{"formula": "tetragonal TaAs(103)/hexagonal NbB2(10-11)", "xc": "r²SCAN+rVV10", "work of separation [J/m^2]": 1.84, "shortest film–substrate distance [Å]": 2.05, "work function of TaAs minus that of NbB2 [eV]": 0.465}